Compound & Space group & Case & Functional & Remark & Result \\
\hline
ordered In$_{0.125}$Al$_{0.875}$N & Cm & substitutional Ba impurity at the In site, alloy with an ordered atomic arrangement & HSE06 hybrid DFT & a charge may not be stable; the host's gap may be too narrow; not checked against measurements & transition level above valence band (+3/+1) 0.08 eV; transition level below conduction band (+3/+1) 4.46 eV \\
the reaction Si2H6* → 2 SiH3* on Mo(110) precovered with 1.7 (CH3)3CN per nm² & - & 1.75 nm² cell & harmonic transition-state theory on r2SCAN+rVV10//rev-vdW-DF2 & the same calculation in rev-vdW-DF2 missed its lab check on clean surfaces' barriers; an adsorbed state may be short-lived; the path may rise further; only an estimate, as no saddle converged; further bonds break past the saddle & log10 of the backward rate constant in s⁻¹ (300 °C, per site at unit coverages) -31.7 \\
m-zirconia & - & substitutional In impurity at the Zr site, charge 0, spin 1/2, about C1 symmetry, nucleus: Zr with 7 O at 2.06 to 2.28 Å, 2.13 Å from the atom with the most spin & HSE06 hybrid DFT & a lower, rearranged state exists; the isotropic part lacks core polarization & axial ⁹¹Zr hyperfine coupling b (A∥ = a + 2b) 0.49 MHz \\
RuCl2(CO)2···CH3OH precursor complex on the gas-phase oxidative-addition pathway to RuH(CH3O)Cl2(CO)2 & - & singlet state & r2SCAN-D4//ωB97X-D3(BJ) & not checked against measurements & enthalpy at 298 K relative to the separated reactants -116.2 kJ/mol \\
a-In–Ga–Zn–O with cation ratio In:Ga:Zn = 1:4:1 & - & Ga atom (bonded to 4 O and 1 H; to 5 O without the defect; 1.82 Å from the defect) at an O vacancy holding one H (charge +1; as H on metal; the missing O was bonded to 3 Ga and 1 Zn; nearest metals Ga at 1.8 Å, Ga at 2.0 Å, Ga at 2.4 Å, Zn at 2.6 Å and Ga at 3.6 Å) & r2SCAN meta-GGA & such values missed their lab check; a learned potential made the glass & quadrupole coupling C_Q of ⁷¹Ga 13.0 MHz; field-gradient asymmetry η 0.16 \\
clean rutile SnO$_{2}$ (110) surface & - & ordered monolayer of the thiol C11H24OS (R-SH → RS* + H*, R = 11-hydroxyundecyl, H* on a surface anion), 3.11 × 10¹⁴ molecules/cm², 2 per cell & r2SCAN+rVV10 on rev-vdW-DF2 geometries & this kind of calculation missed its lab check; sensitive to the slab's thickness; such changes were mostly too negative & change in work function on coating (the step in the vacuum level, with no band bending) -1.48 eV \\
H$_{2}$O adsorbate on Ru(0001) with a preadsorbed chd density of 1.9 nm⁻² & - & 1.59 nm² cell, chd: 1,3-cyclohexadiene & r2SCAN+rVV10//rev-vdW-DF2 & the same calculation in rev-vdW-DF2 missed its lab check on clean surfaces & adsorption energy (negative if bound) -0.64 eV \\
reaction Co(EtCp)* → Co(cyclo[C(CHCH3)CHCHCHCH])* + H* on Co(0001) & - & - & harmonic transition-state theory on r2SCAN+rVV10//rev-vdW-DF2 & the same calculation in rev-vdW-DF2 missed its lab check on barriers; an adsorbate's ring lies on the surface, and has nearly left its metal; the barrier may be too low, as DFT didn't follow the whole path & log10 of the backward rate constant in s⁻¹ (300 °C, per site at unit coverages) 5.1 \\
zircon-type ZrSiO$_{4}$ & - & substitutional P impurity at the Si site paired with a missing Zr atom, charge 0, spin 1/2, about C1 symmetry, nucleus: Zr with 8 O at 1.97 to 2.38 Å, 2.38 Å from the atom with the most spin & r2SCAN on HSE06 geometries & this charge is never the stable one & quadrupole coupling eQVzz/h of ⁹¹Zr -47.5 MHz; net spin on the atom (in its Voronoi cell) -0.010 electrons \\
perovskite BaTiO$_{3}$ with 1 La and 1 K for Ba per 8 formula units & - & lowest-energy configuration found, zero stress, space group Cm, pseudocubic axes with a ≤ b ≤ c & DFT-LDA & the same calculation in PBEsol on the r2SCAN+rVV10 structure missed its lab check & optical permittivity along a 6.42; optical permittivity along b 6.42; optical permittivity along c 6.35 \\
α-cristobalite SiO2(101) with 4.9 single silanols per nm² & - & band of the O-H stretch of weakly hydrogen-bonded OH bonded to Si (the lower in wavenumber of 2 such; one mode per cell) at the reacting site after the step O-Ru(C5H5)* + HCOOH → O-Ru(O2CH)* + CpH (earlier: RuCp2 binds at O-H and loses Cp as CpH), 1.6 nm² cell & DFT (PBEsol) & such values missed their lab check in r2SCAN+rVV10; the product may have lower forms & harmonic wavenumber 3477 cm-1 \\
C_O with added H near the a-HfO$_{2}$/a-InGaZnO$_{4}$ interface & - & at a depth of 3.1 Å in amorphous InGaZnO$_{4}$ from interface 1 & HSE06 hybrid DFT & one site in one model; one charge is only metastable; the glass itself may hold the carrier; its depth differs with its charge; this method missed its lab check & transition level above valence band of amorphous InGaZnO4 (+1/0) 3.59 eV \\
the gas-phase protolysis WH2Cp2 + H2O2 → WH(OOH)Cp2 + H2 & - & - & PW6B95-D3(BJ)//ωB97X-D3(BJ) & the same calculation in ωB97M-V missed its lab check on activation energies & activation enthalpy at 298 K (from separated reactants, singlet path) 191.6 kJ/mol \\
a parallel bilayer of HfS2 on ZrS2 sliding from AbC AbC to AbC BcA stacking & - & sites lettered from the bottom, anions in capitals, strained to a common lattice & optB86b-vdW & not checked against measurements; this method probably binds layers somewhat too strongly & interlayer binding energy (in AbC AbC stacking) 22.05 meV/Å²; sliding barrier (out of AbC AbC stacking) 29.39 meV per unit cell; sliding barrier per area (out of AbC AbC stacking) 2.572 meV/Å²; sliding barrier (out of AbC BcA stacking) 2.80 meV per unit cell \\
w-aluminum nitride & - & substitutional Re impurity at the Al site, total magnetization (μB): 0 for q = +4, 1 for q = +3 & HSE06 hybrid DFT & an unsure charge correction & mass-weighted displacement ΔQ between the charge states (+4/+3) 1.22 amu^½ Å; largest displacement of an atom between the charge states (+4/+3) 0.07 Å \\
transition state of the gas-phase silylation Ta((CH3)3CN)(N(CH3)2)3 + SiH2Cl2 → Ta((CH3)3CN)(N(CH3)2)2(SiHCl2) + HN(CH3)2 & - & along the singlet reaction coordinate & ωB97X-D3(BJ) & - & magnitude of the imaginary frequency 685 cm-1; total Hirshfeld charge on the first reactant's atoms 0.38 e \\